Within DFT (r2SCAN), CoSi2(111) (Si-terminated)/WC-type TaN(0001) (N-terminated) CSL interface with Mo in place of Co (A = 0.86 nm² per solute, coincidence lattice of 7:12 surface meshes, azimuthal rotation 10.9°, TaN strained by -2.2% and -2.2%) (remark: not checked against measurements; an idealized interface, with no sites tried inside the TaN; a lower structure may exist; the clean interface may be only metastable; the conductor would break within itself first; the fracture surfaces are metastable) is found to have a free-surface segregation energy from its most stable form, off the lattice sites beside an empty Co site, in bulk CoSi2 (negative if bound) (solute on the TaN fracture surface) of -2.06 eV.